First-principles data

We ran hybrid DFT (HSE06) on a slab model of the (10-10) surface of YAgSn (thickness ≈ 8 Å) and found that its vacuum work function is 4.54 eV.
We ran DFT (r2SCAN) on the (100) surface of V5Al (Cmmm) (4.3 Å film) and found that its vacuum work function is 4.84 eV.
We ran r2SCAN+rVV10 on a (110)-oriented surface of V2MoCr (Fm-3m, cubic) (slab thickness = 8.4 Å) and found that its vacuum work function is 4.82 eV.
When a (110)-oriented surface of TiAu3Zn2 (P4/mmm, tetragonal) (slab thickness = 4.3 Å) is calculated with WC, the vacuum work function is 4.32 eV.
We ran r2SCAN+rVV10 on a (100)-oriented surface of Nb2Ni (I4/mcm, tetragonal) (slab thickness = 12.3 Å) and found that its vacuum work function is 3.67 eV.
When a (110)-oriented surface of AgAuPdSn (F-43m, cubic) (slab thickness = 18.4 Å) is calculated with rev-vdW-DF2, the vacuum work function is 4.76 eV.
When a two-dimensional (2D) nanosheet of Co2AsTe2 (P6_3/mmc, hexagonal) (thickness of 2 layers) is calculated with DFT (LDA), the vacuum work function is 4.83 eV.
We ran DFT-PBEsol on a (110)-oriented surface of gallium(II) oxide (GaO) (Imm2, orthorhombic) (slab thickness = 5.8 Å) and found that its vacuum work function is 5.13 eV.
When a slab model of the (100) surface of CaCo2Si2 (thickness ~10 Å, Pd replacing the outermost Co atoms) is calculated with DFT (LDA), the vacuum work function is 4.30 eV.
When a (010)-oriented surface of AuAgSn2 (P2_1/m, monoclinic) (slab thickness = 6.5 Å) is calculated with hybrid DFT (HSE06) (remark: doubtful: the k-mesh, or the interpolation on it, may be too coarse), the vacuum work function is 4.29 eV.
We ran HISS on a (110)-oriented surface of YScCu2 (P4/mmm, tetragonal) (slab thickness = 4.7 Å) and found that its vacuum work function is 3.43 eV.
We ran SOGGA on a (11-20)-oriented surface of WTi2VC4 (R3m, rhombohedral) (slab thickness = 4.5 Å) and found that its vacuum work function is 4.21 eV.
When a (100)-oriented surface of FePtCu (Imm2, orthorhombic) (slab thickness = 5.4 Å) is calculated with DFT-PBEsol, the vacuum work function is 4.79 eV.
When a (100)-oriented surface of Co4Cu (I4/m, tetragonal) (slab thickness = 8.2 Å) is calculated with DFT-PBEsol, the vacuum work function is 4.51 eV.
We ran DFT (LDA) on a (001) film of Al (about 12 Å thick, with Cu for the outermost Al) and found that its vacuum work function is 4.47 eV.
When a (101)-oriented surface of NbW5Mo4 (P4/mmm, tetragonal) (slab thickness = 12.4 Å) is calculated with hybrid DFT (HSE06), the vacuum work function is 3.87 eV.